r2SCAN meta-GGA predicts that the (100) face of tetragonal MoPd7 [I4/mmm, no. 139] (3.9 Å thick film) has a vacuum work function of 4.91 eV.
BEEF-vdW predicts that the (100) face of tetragonal NbCuAl [I4mm, no. 107] (5.7 Å thick film) has a vacuum work function of 4.15 eV.
DFT-LDA gives a sheet of WReS3Se [Cm] (3 layers) (remark: doubtful) a vacuum work function of 4.22 eV.
r2SCAN meta-GGA gives the (11-20) face of rhombohedral SrNiAl2 [R3m, no. 160] (8.4 Å thick film) a vacuum work function of 3.45 eV.